Calculated properties

a-Al2O3 with an OH site density of 7.2 sites/nm², reaction [C6H6N]* + MoCl5 → Cl* + [C6H6N]MoCl4 at a full inhibitor layer of aniline (bound by aniline + OH* → C6H6N* + H2O; 4.5 per nm²), 1.11 nm² supercell, gas pressure 10 Pa; transition-state theory on optB88-vdW//r²SCAN+rVV10 (remark: not checked against measurements; a higher saddle may lie on the way; from a constrained structure, not a true saddle; one patch of a glass that a learned potential made; the constraint may raise the top; the slab has a lower form; with estimated vibrations); log10(r_net / s⁻¹) per site at 250 °C, competing reactions neglected -22.1; log10(r_net / s⁻¹) per site at 400 °C, competing reactions neglected -17.8; log10(r_net / s⁻¹) per site at 550 °C, competing reactions neglected -14.9
methylated amorphous SiO2 (a model of SiOCH), with 2.8 Si-CH3 and 1.4 OH per nm², reaction O-[C3H9Si]* + Ru(acac)3 → O-Ru(acac)2* + [C3H9Si]acac (Ru(acac)3 = tris(acetylacetonato)ruthenium) at a full inhibitor layer of (dimethylamino)trimethylsilane (bound by SiMe3(NMe2) + H* → SiC3H9* + C2H7N; 0.7 per nm²), 1.45 nm² cell, gas at 10 Pa; transition-state theory on r²SCAN+rVV10 (remark: not checked against measurements; a higher saddle may lie on the way; crowded by its periodic images; from a constrained structure, not a true saddle; one patch of a glass that a learned potential made; the slab may have a lower form; with estimated vibrations); log10(r_net / s⁻¹) per site at 150 °C, competing reactions neglected -25.4; log10(r_net / s⁻¹) per site at 250 °C, competing reactions neglected -21.6; log10(r_net / s⁻¹) per site at 350 °C, competing reactions neglected -18.9
bare W(110), reaction Hhfac → C5HF6O2* + H* (by C-H scission; Hhfac = hexafluoroacetylacetone (enol)), 1.13 nm² cell, gas at 10 Pa; transition-state theory on optB88-vdW//r²SCAN+rVV10 (remark: r2SCAN+rVV10 missed its lab check on sticking probabilities; assumes that the H is carried off; with estimated vibrations); log10(r_net / s⁻¹) per site at 150 °C, competing reactions neglected -0.1; log10(r_net / s⁻¹) per site at 250 °C, competing reactions neglected 2.5; log10(r_net / s⁻¹) per site at 350 °C, competing reactions neglected 3.9; log10(r_net / s⁻¹) per site at 450 °C, competing reactions neglected 4.1
a-Si3N4 with 4.3 NH2/nm² and 4.3 NH/nm², reaction [C5H7O2]* + HfCl4 → Cl* + [C5H7O2]HfCl3 at a full inhibitor layer of acetylacetone (enol) (bound by Hacac + NH2* → C5H7O2* + NH3; 3.4 per nm²), 1.16 nm² supercell, gas pressure 10 Pa; transition-state theory on optB88-vdW//r²SCAN+rVV10 (remark: not checked against measurements; its edge-sharing tetrahedra may be unusually reactive; one patch of a glass that a learned potential made; the slab has a lower form; with estimated vibrations); log10(r_net / s⁻¹) per site at 150 °C, competing reactions neglected -23.6; log10(r_net / s⁻¹) per site at 250 °C, competing reactions neglected -17.5; log10(r_net / s⁻¹) per site at 350 °C, competing reactions neglected -14.9
clean (111) facet of Cu, reaction C3H7Cl2Si* + H2O → C3H8Cl2Si + OH* at a full inhibitor layer of trichloro(propyl)silane (bound by Si(nPr)Cl3 → SiC3H7Cl2* + Cl*; 2.0 per nm²), 1.48 nm² supercell, gas pressure 10 Pa; transition-state theory on r²SCAN+rVV10 (remark: this method missed its lab check on layers' densities and losses; includes a rearrangement of the surface); log10(r_net / s⁻¹) per site at 150 °C, competing reactions neglected -7.4; log10(r_net / s⁻¹) per site at 250 °C, competing reactions neglected -5.8; log10(r_net / s⁻¹) per site at 350 °C, competing reactions neglected -4.7; log10(r_net / s⁻¹) per site at 450 °C, competing reactions neglected -3.9
clean TiN(100), reaction [C4H10O3P]* + Mo(PhEt)2 → [C4H10O3P]Mo(PhEt)* + PhEt (Mo(PhEt)2 = bis(ethylbenzene)molybdenum) at a full inhibitor layer of butylphosphonic acid (bound by BuPO3H2 → PC4H10O3* + ½ H2; 5.6 per nm²), 1.78 nm² supercell, gas pressure 10 Pa; transition-state theory on r²SCAN+rVV10 (remark: not checked against measurements; from a constrained structure, not a true saddle; the final products' energy is unknown; with estimated vibrations); log10(r_net / s⁻¹) per site at 150 °C, competing reactions neglected -98.3; log10(r_net / s⁻¹) per site at 250 °C, competing reactions neglected -79.8; log10(r_net / s⁻¹) per site at 350 °C, competing reactions neglected -67.3
clean (0001) facet of Ru, reaction Hf(OtBu)4 → C16H35HfO4* + H* (by C-H scission; Hf(OtBu)4 = tetrakis(tert-butoxo)hafnium) at a full inhibitor layer of 3-hexyne (bound by hexyne → C6H9* + ½ H2; 3.2 per nm²), less one molecule per cell,, 1.57 nm² supercell, gas pressure 10 Pa; transition-state theory on r²SCAN+rVV10 (remark: not checked against measurements; assumes that the H is carried off; with estimated vibrations); log10(r_net / s⁻¹) per site at 150 °C, competing reactions neglected -10.6; log10(r_net / s⁻¹) per site at 250 °C, competing reactions neglected -9.7; log10(r_net / s⁻¹) per site at 350 °C, competing reactions neglected -9.0
Si(100)-(2×1) with H-Si-Si-H surface dimers (one H per dimer atom), reaction Si-H* + Hf(NEtMe)4 → Si-NEtMe* + HfH(NEtMe)3 (Hf(NEtMe)4 = tetrakis(ethylmethylamido)hafnium), 1.18 nm² supercell, gas pressure 10 Pa; transition-state theory on HSE06-D3(BJ)//r²SCAN+rVV10 (remark: r2SCAN+rVV10 missed its lab check on sticking probabilities; a higher saddle may lie on the way; an unconfirmed saddle; crowded by its periodic images; from a constrained structure, not a true saddle; with estimated vibrations); log10(r_net / s⁻¹) per site at 150 °C, competing reactions neglected -6.4; log10(r_net / s⁻¹) per site at 250 °C, competing reactions neglected -6.1; log10(r_net / s⁻¹) per site at 350 °C, competing reactions neglected -5.9; log10(r_net / s⁻¹) per site at 450 °C, competing reactions neglected -5.7
a-HfO2 with an OH site density of 6.7 sites/nm², reaction [C6H5S]* + HfCl4 → Cl* + [C6H5S]HfCl3 at a full inhibitor layer of benzenethiol (bound by PhSH + OH* → C6H5S* + H2O; 4.2 per nm²), 1.19 nm² supercell, gas pressure 10 Pa; transition-state theory on optB88-vdW//r²SCAN+rVV10 (remark: not checked against measurements; in the adsorbed product the ligand only bridges to the surface; one patch of a glass that a learned potential made; other bonds change too; with estimated vibrations); log10(r_net / s⁻¹) per site at 150 °C, competing reactions neglected -3.5; log10(r_net / s⁻¹) per site at 250 °C, competing reactions neglected -3.1; log10(r_net / s⁻¹) per site at 350 °C, competing reactions neglected -2.8
clean (110) facet of Mo, reaction C5HF6O2* + H2 → Hhfac + H* at a full inhibitor layer of hexafluoroacetylacetone (enol) (bound by Hhfac → C5HO2F6* + ½ H2; 2.6 per nm²), 1.54 nm² supercell, gas pressure 10 Pa; transition-state theory on rev-vdW-DF2//r²SCAN+rVV10 (remark: r2SCAN+rVV10 missed its lab check on layers' densities and losses; the loss may only thin the layer); log10(r_net / s⁻¹) per site at 150 °C, competing reactions neglected -24.8; log10(r_net / s⁻¹) per site at 250 °C, competing reactions neglected -16.2; log10(r_net / s⁻¹) per site at 350 °C, competing reactions neglected -11.5; log10(r_net / s⁻¹) per site at 450 °C, competing reactions neglected -8.5
amorphous MoO3 with 4.1 OH per nm² (a model of molybdenum's native oxide), carrying the product of Mo(CO)6 → Mo(CO)5* + CO, reaction Mo(CO)5* + H2 → Mo(CO)5(H2) (which leaves the surface), 1.46 nm² supercell, gas pressure 10 Pa; transition-state theory on HSE06-D3(BJ)//r²SCAN+rVV10 (remark: not checked against measurements; from a constrained structure, not a true saddle; one patch of a glass that a learned potential made; the precursor's own reaction is doubtful; with estimated vibrations); log10(r_net / s⁻¹) per site at 150 °C, competing reactions neglected -0.8; log10(r_net / s⁻¹) per site at 250 °C, competing reactions neglected 0.1; log10(r_net / s⁻¹) per site at 350 °C, competing reactions neglected 0.7; log10(r_net / s⁻¹) per site at 450 °C, competing reactions neglected 1.2
AlN(0001) with 0.75 ML NH2 + 0.25 ML NH3 on the surface Al atoms, reaction N-H* + Ru(EtCp)(dmpd) → N-Ru(dmpd)* + EtCpH (Ru(EtCp)(dmpd) = (2,4-dimethylpentadienyl)(ethylcyclopentadienyl)ruthenium), 1.00 nm² supercell, gas pressure 10 Pa; transition-state theory on HSE06-D3(BJ)//r²SCAN+rVV10 (remark: r2SCAN+rVV10 missed its lab check on sticking probabilities; an upper limit; crowded by its periodic images; the polar slab has an unscreened field; with estimated vibrations); log10(r_net / s⁻¹) per site at 150 °C, competing reactions neglected -36.3; log10(r_net / s⁻¹) per site at 250 °C, competing reactions neglected -29.6; log10(r_net / s⁻¹) per site at 350 °C, competing reactions neglected -25.0; log10(r_net / s⁻¹) per site at 450 °C, competing reactions neglected -21.7
a-Ta2O5 with an OH site density of 4.7 sites/nm², reaction O-[C3H9Si]* + Hf(NMe2)4 → O-Hf(NMe2)3* + [C3H9Si]NMe2 (Hf(NMe2)4 = tetrakis(dimethylamido)hafnium) at a full inhibitor layer of (dimethylamino)trimethylsilane (bound by SiMe3(NMe2) + H* → SiC3H9* + C2H7N; 3.9 per nm²), 1.27 nm² supercell, gas pressure 10 Pa; transition-state theory on r²SCAN+rVV10 (remark: not checked against measurements; from a constrained structure, not a true saddle; one patch of a glass that a learned potential made; the final products' energy is unknown; the slab has a lower form; with estimated vibrations); log10(r_net / s⁻¹) per site at 150 °C, competing reactions neglected -38.9; log10(r_net / s⁻¹) per site at 250 °C, competing reactions neglected -32.8; log10(r_net / s⁻¹) per site at 350 °C, competing reactions neglected -28.6